DFT results

Calculations on Ba2InSbSe5 (space group Cmc21) with r²SCAN+rVV10 yield a total magnetic moment per atom of 0.00 Bohr magnetons per atom.

With r2SCAN, we obtain for Sn2SF2 (space group P-3m1) a total magnetic moment per atom of 0.00 Bohr magnetons per atom.

Calculations on Na2GeTeO6 (space group P21/c) with r2SCAN yield a total magnetic moment per atom of 0.00 Bohr magnetons per atom.

Calculations on Ag3PSe4 (space group Pmn21) with r2SCAN yield a total magnetic moment per atom of 0.00 Bohr magnetons per atom.

With r2SCAN, we obtain for MnTh2N3 (space group Immm) a total magnetic moment per atom of 0.00 Bohr magnetons per atom.

With r2SCAN, we obtain for Cu3Mg2TaO6 (space group C2/m) a total magnetic moment per atom of 0.00 Bohr magnetons per atom.

With r2SCAN, we obtain for potassium pentafluoroantimonate(III) (space group Cmcm) a total magnetic moment per atom of 0.00 Bohr magnetons per atom.

Calculations on CdSnF4 (space group C2/c) with r2SCAN yield a total magnetic moment per atom of 0.00 Bohr magnetons per atom.

With r²SCAN+rVV10, we obtain for lithium hexafluoroaurate (space group R-3) a total magnetic moment per atom of 0.00 Bohr magnetons per atom.

With r²SCAN+rVV10, we obtain for InGaTeO6 (space group P312) a total magnetic moment per atom of 0.00 Bohr magnetons per atom.

With r²SCAN+rVV10, we obtain for Na2Zr6N7 (space group P-3m1) a total magnetic moment per atom of 0.00 Bohr magnetons per atom.

With r2SCAN, we obtain for MgGaF3 (space group R3m) a total magnetic moment per atom of 0.00 Bohr magnetons per atom.